We ran PBEsol on Mg/Ti co-substituted AlN in the layered hexagonal phase, kept flat, with cation-site fractions of 16.7% and 16.7%, respectively (epitaxial constraint: wurtzite-phase (0001), biaxial strain -2%, single quasirandom configuration, Al32Mg8Ti8N48) (remark: not checked against measurements) and found that its lattice parameter a is 3.129 Å and its c lattice parameter is 4.494 Å. We ran PBEsol on Al0.67Sc0.33N in the zinc blende structure with zinc occupying 2.08% of the cation sites and oxygen 2.08% of the anion sites (fully relaxed, single Al31Sc16ZnN47O SQS) (remark: not checked against measurements) and found that its lattice parameter a is 4.535 Å. When Al0.67Sc0.33N in the zinc blende structure with zinc occupying 8.33% of the cation sites and oxygen 8.33% of the anion sites (fully relaxed, single Al28Sc16Zn4N44O4 SQS) is calculated with PBEsol (remark: not checked against measurements), the lattice parameter a is 4.545 Å. When K-site-substituted KTaO3 in the perovskite structure (4 Na per 8 f.u.) (one quasi-random cell, stress-free, space group Pmmm, pseudocubic axes a ≤ b ≤ c) is calculated with LDA (remark: not checked against measurements; functionals give different space groups), the lattice parameter a is 3.918 Å, the b-axis length is 3.921 Å, the unit cell parameter c is 3.926 Å, the V/f.u. is 60.31 Å³ and the mean bridging-anion bond angle between neighbouring octahedra is 167.5 °. We ran PBEsol on zinc and tin co-doped zinc blende AlN, 12.5 at.% Zn and 12.5 at.% Sn on the cation sublattice (fully relaxed, single Al36Zn6Sn6N48 SQS) (remark: not checked against measurements) and found that its lattice parameter a is 4.468 Å. When polar Pca2₁ HfO2 containing La on 12.5% of cation sites together with compensating O-site vacancies on 3.12% of O sites ((001) film, +2% biaxial strain, one Hf28La4O62 SQS) is calculated with LDA (remark: not checked against measurements; the polar phase is strongly distorted), the lattice parameter a is 5.315 Å, the b-axis lattice constant is 5.150 Å and the c lattice parameter is 5.031 Å. We ran r2SCAN on zinc blende AlN with Sr on 8.33% of the cation sites and Ti on 8.33% of the cation sites (stress-free, one quasi-random Al40Sr4Ti4N48 cell) (remark: not checked against measurements) and found that its lattice parameter a is 4.479 Å. When perovskite KTaO3 with 2 Nb for Ta in 8 formula units (one quasi-random cell, stress-free, space group Cm, pseudocubic axes a ≤ b ≤ c) is calculated with r2SCAN+rVV10 (remark: not checked against measurements), the lattice parameter a is 3.984 Å, the b-axis length is 3.984 Å, the unit cell parameter c is 3.990 Å, the V/f.u. is 63.33 Å³ and the mean bridging-anion bond angle between neighbouring octahedra is 177.2 °. We ran PBEsol on Sr/Sn co-substituted GaN in the layered hexagonal phase, kept flat, with cation-site fractions of 16.7% and 16.7%, respectively (fully relaxed, single Ga32Sr8Sn8N48 SQS) (remark: not checked against measurements) and found that its lattice parameter a is 3.521 Å and its c lattice parameter is 4.872 Å. When Ba-site-substituted BaZrO3 in the perovskite structure (1 Zn per 8 f.u.) (σ = 0, SG P1, apc ≤ bpc ≤ cpc) is calculated with r2SCAN+rVV10 (remark: not checked against measurements), the lattice parameter a is 4.160 Å, the b-axis length is 4.186 Å, the unit cell parameter c is 4.194 Å, the V/f.u. is 73.03 Å³, the mean bridging-anion bond angle between neighbouring octahedra is 166.5 ° and the maximum lattice angle deviation from 90° is 0.6 °. When gallium and lutetium co-doped zinc blende AlN, 12.5 at.% Ga and 12.5 at.% Lu on the cation sublattice (fully relaxed, single Al36Ga6Lu6N48 SQS) is calculated with r2SCAN+rVV10 (remark: not checked against measurements), the lattice parameter a is 4.471 Å.